Calculated properties

At the r2SCAN level, the (0001) face of Sc5Ge3 (space group #193) shows a surface energy of 1.4 J/m². According to r2SCAN+rVV10, P6/mmm LaGa2(10-11)/Pbam PbZrO3(100) has a shortest distance across of 2.18 Å and an interface dipole of 0.130 eV. According to r2SCAN+rVV10, 1L-Bi2Te2Se/1L-In2Se3-tet has a binding energy of 12.8 meV/Å², a spacing of 3.57 Å and an interface dipole of 0.00102 eV. At the r2SCAN+rVV10 level, Im-3m K(110) on R-3m RbLaO2(10-14) shows a shortest distance across of 2.72 Å and an interface dipole of 0.945 eV. At the r2SCAN+rVV10 level, P21/c Pb2O3(10-1) on P21/c La2Si2O7(001) shows a work of separation of 1.33 J/m², a shortest distance across of 2.33 Å and an interface dipole of 0.342 eV. According to r2SCAN+rVV10 with HSE06 band edges, P-43m Cu3VS4(110) on P42/nmc ZrO2(001), fit 3 has a valence offset (film less substrate) of 3.31 eV and a conduction offset (film less substrate) of -0.380 eV. At the r2SCAN+rVV10 level, Fm-3m Pt(100) on P-3m1 Ag2BaS2(10-11), fit 2 (remark: this method failed a lab check: work of separation) shows a work of separation of 1.72 J/m². At the r2SCAN+rVV10 with HSE06 band edges level, the Fm-3m PbS(100)/P4/nmm SrHCl(001) interface shows a valence offset (film less substrate) of 2.19 eV and a conduction offset (film less substrate) of -2.41 eV. At the r2SCAN+rVV10 with HSE06 band edges level, Cmcm ZrSi2(010) on F-43m InAs(110) (remark: this method failed a lab check: a barrier's change between two metals on one substrate) shows an electron barrier of -0.256 eV and a hole barrier of 0.547 eV. According to r2SCAN+rVV10, Fm-3m Al(111) on P6/mmm YCo5(0001) has a work of separation of 4.66 J/m², a shortest distance across of 2.45 Å and a contact potential of -0.385 eV. At the r2SCAN+rVV10 level, Im-3m Li(111)/Fm-3m AcH2(111) shows a work of separation of 0.948 J/m², a shortest distance across of 1.86 Å and a contact potential of 0.571 eV. According to r2SCAN with HSE06 band edges, GdSi on Ge(110) (remark: 4f levels left out) has an electron barrier of 0.500 eV and a hole barrier of 0.153 eV. At the r2SCAN+rVV10 with HSE06 band edges level, Pnma MoO3(100) on I-42d CuInS2(110) shows a valence offset (film less substrate) of -2.28 eV and a conduction offset (film less substrate) of -0.269 eV. At the r2SCAN+rVV10 with HSE06 band edges level, the Fm-3m ThN(100)/F-43m ZnS(100) contact, fit 2 (remark: this method failed a lab check: a barrier's change between two metals on one substrate) shows an electron barrier of 0.822 eV and a hole barrier of 2.58 eV. According to r2SCAN+rVV10, P63/mmc Dy(0001)/Pnma GeSe(100) (remark: this method failed a lab check: work of separation) has a work of separation of 2.11 J/m². According to r2SCAN+rVV10, I4/mmm Sr2ZnN2(001)/P-4m2 AlInAs2(001) [zincblende (100)] has a work of separation of 0.938 J/m², a shortest distance across of 2.08 Å and an interface dipole of -2.00 eV. According to r2SCAN+rVV10, I4/mmm Pt2Si(101)/Fm-3m Ir(111) has a work of separation of 3.21 J/m², a shortest distance across of 2.53 Å and a contact potential of -0.538 eV. At the r2SCAN+rVV10 with HSE06 band edges level, the Fm-3m ThN(111)/P-4m2 Ga2AsP(100) [zincblende (110)] contact, fit 4 (remark: this method failed a lab check: a barrier's change between two metals on one substrate) shows an electron barrier of 0.908 eV and a hole barrier of 0.852 eV. According to r2SCAN+rVV10 with HSE06 band edges, the Ti(0001)/Hf-ended SrHfO3(101) interface has an electron barrier of 1.43 eV. According to r2SCAN+rVV10 with HSE06 band edges, the I-4 ZnGa2Se4(100)/P63mc GaN(11-20) interface has a valence offset (film less substrate) of -0.963 eV and a conduction offset (film less substrate) of -1.73 eV. According to HSE06 + SOC, the CdS0.4375Se0.5625–In0.125Ga0.875Sb heterointerface on InAs(110) (remark: this method failed a lab check: barrier for electrons) has an electron barrier from the first layer into the second of 0.643 eV. At the r2SCAN+rVV10 level, Fm-3m HoS(100)/Im-3m W(110) shows a work of separation of 2.13 J/m², a shortest distance across of 2.85 Å and a contact potential of -2.51 eV. At the r2SCAN+rVV10 level, Pnma SrH2(100)/Pnma TlAgTe(100) shows a work of separation of 0.552 J/m², a shortest distance across of 1.79 Å and an interface dipole of -0.148 eV. At the r2SCAN+rVV10 level, R-3m RbTmS2(10-14)/P21/c As2S3(010) shows a work of separation of 0.378 J/m², a shortest distance across of 3.16 Å and an interface dipole of -0.828 eV.